Compound	Symmetry	Case	Theory	Relative change in volume ΔV/V_0 [%]
RuCo2NiSi8	P4/mmm	at 2 GPa	DFT (PBEsol)	-1.053
Cu2HfSrSb4	P4mm	at 6 gigapascals	DFT (PBE)	-8.157
Ca5OSe4	I4/mmm	at 2 GPa	DFT (PBEsol)	-3.409
WAsI	P-6m2	at 3 gigapascals	PBE+D3(BJ)	-3.331
Mn2PCl	R-3m	at 1.5 gigapascals	DFT (PBE)	-2.524
Hf4ZrS2Se8	P-3m1	at 6 GPa	PBE+D3(BJ)	-11.10
tetragonal potassium hexafluoroantimonate	P42/mcm	at 2.5 gigapascals	DFT (PBEsol)	-8.891
TiHfSr2O6	P4/mmm	at 9 gigapascals	DFT (PBEsol)	-4.437
TiMg2GeO6	R3	at 5 gigapascals	DFT (r2SCAN)	-2.541
Al8CoY2	P4/mmm	at 15 gigapascals	DFT (PBE)	-12.40
WCu5	P6322	at 12 GPa	DFT (r2SCAN)	-5.422
RuO2	P42/mnm	at 3 GPa	DFT (PBE)	-1.155